compound	symmetry	case	theory	result
(100) Mg5Se2Te3 surface	C2/m, no. 12	13.7 Å slab	PBE	ionization potential 5.16 eV
Ti12BCSi4	P-62m, no. 189	-	PW91	density of states within about 0.4 eV of the Fermi level 0.630 states/eV per atom